Computed values

DFT (LDA) gives the (100) surface of ZrO2 (P42/nmc) (9.0 Å film) (remark: doubtful: it includes the strain energy of another functional's geometry) a γ_surf of 1.76 J/m2. Experiment gives ZrO2 (tetragonal, P42/nmc) a mean surface energy of 0.9 J/m² (nanostructure, surface enthalpy, nanocrystalline samples, area from XRD crystallite size, oxide melt solution calorimetry).
DFT-PBEsol predicts that hexagonal cadmium selenide(10-10) surface (14.9 Å thick layer) has a γ_surf of 0.31 J/m2.
DFT-PBE predicts that potassium oxide(0001) surface (P-3) (4.5 Å thick layer) has a γ_surf of 0.01 J/m2.
DFT (r2SCAN) gives FeNi3B4(010) surface (Amm2) (7.1 Å thick layer) (remark: doubtful: it includes the strain energy of another functional's geometry) a γ_surf of 2.48 J/m2.
DFT (LDA) gives ScInO3(11-20) surface (R3c) (8.0 Å thick layer) a γ_surf of 1.56 J/m2.
DFT-PBE gives the (11-20) surface of Hg4ZnS5 (R3m) (8.3 Å film) a γ_surf of 0.15 J/m2.
DFT-PBE predicts that Zn2SO(110) surface (P4/mmm) (7.1 Å thick layer) (remark: doubtful: it includes the strain energy of another functional's geometry) has a γ_surf of -0.19 J/m2.
MACE-MPA-0 (machine-learned potential) predicts that the (100) surface of VMnP (P4/nmm) (6.9 Å film) has a γ_surf of 1.92 J/m2.
SevenNet-l3i5 (machine-learned potential) predicts that HfZrCN(11-20) surface (P3m1) (9.6 Å thick layer) has a γ_surf of 2.21 J/m2.
DFT-PBE gives β-gallium oxide(001) surface (22.9 Å thick layer) a γ_surf of 1.02 J/m2.
PET-MAD-S 1.6 (machine-learned potential) predicts that In2BAs3(11-20) surface (P3m1) (6.1 Å thick layer) has a γ_surf of 0.28 J/m2.
DFT-PBEsol predicts that Mg4CdO5(010) surface (Immm) (6.5 Å thick layer) has a γ_surf of 0.82 J/m2.
PET-OMat-S (machine-learned potential) predicts that pyrite-type palladium diantimonide(001) surface (6.5 Å thick layer) has a γ_surf of 0.53 J/m2.
Stillinger-Weber (force field) predicts that Zn2SSe(010) surface (Pmc21) (6.8 Å thick layer) has a γ_surf of 0.86 J/m2.
DFT (LDA) gives selenium(110) surface (Pbam) (14.5 Å thick layer) (remark: doubtful: it includes the strain energy of another functional's geometry) a γ_surf of 0.25 J/m2. In experiments on Se (P3121), the mean surface energy is 0.291 J/m² (sessile drop).
DFT-PBE gives CdMnSe2(11-20) surface (R3m) (6.4 Å thick layer) a γ_surf of 0.34 J/m2.
DFT-PBEsol gives TiNbC2(11-20) surface (R-3m) (9.3 Å thick layer) a γ_surf of 3.73 J/m2.
DFT (r2SCAN) predicts that SnPbSeTe(100) surface (P4/nmm) (6.6 Å thick layer) has a γ_surf of 0.38 J/m2.
PET-OMAD-S (machine-learned potential) predicts that In2GaP2As(010) surface (Imm2) (4.2 Å thick layer) has a γ_surf of 0.57 J/m2.
DFT-PBEsol gives Te11Se(001) surface (C2) (17.7 Å thick layer) a γ_surf of 0.50 J/m2.
MACE-MPA-0 (machine-learned potential) gives the (100) surface of ZrTiGe2Si2 (C2) (4.4 Å film) a γ_surf of 1.25 J/m2.
MS2 predicts that B1 lithium fluoride(001) surface (13.7 Å thick layer) (remark: doubtful: it includes the strain energy of another functional's geometry) has a γ_surf of 0.33 J/m2. Measurements on LiF (Fm-3m) find a surface energy of 0.34 J/m² (single crystal).
PET-OMat-S (machine-learned potential) gives InGaAlN3(001) surface (P21) (9.8 Å thick layer) a γ_surf of 1.82 J/m2.
SevenNet-0 (machine-learned potential) gives the (110) surface of L10 CoNi (P4/mmm) (5.1 Å film) a γ_surf of 2.15 J/m2.
r²SCAN+rVV10 predicts that Y2ScGaN4(11-20) surface (R3m) (6.6 Å thick layer) has a γ_surf of 2.10 J/m2.
PET-OMAD-S (machine-learned potential) gives Nb2CN(100) surface (Imm2) (7.5 Å thick layer) a γ_surf of 2.82 J/m2.
DFT (r2SCAN) predicts that the (001) surface of TaNO (C2/m) (12.8 Å film) (remark: doubtful: it includes the strain energy of another functional's geometry) has a γ_surf of 1.22 J/m2.
DFT-PBEsol predicts that the (010) surface of GaAl4Sb5 (Imm2) (10.9 Å film) has a γ_surf of 0.63 J/m2.
PW91 predicts that Ni2Cu3Al5(010) surface (Cm) (6.0 Å thick layer) (remark: doubtful: it includes the strain energy of another functional's geometry) has a γ_surf of 1.62 J/m2.
PBE+D3(BJ) gives the (010) surface of Hg5SeTe4 (Cm) (6.8 Å film) (remark: doubtful: it includes the strain energy of another functional's geometry) a γ_surf of 0.32 J/m2.
DFT (r2SCAN) predicts that Ag2InSn(010) surface (P21/m) (7.4 Å thick layer) (remark: doubtful: it includes the strain energy of another functional's geometry) has a γ_surf of 0.48 J/m2.
WC gives LiCoAs(001) surface (P4/nmm) (12.3 Å thick layer) (remark: doubtful: it includes the strain energy of another functional's geometry) a γ_surf of 0.42 J/m2.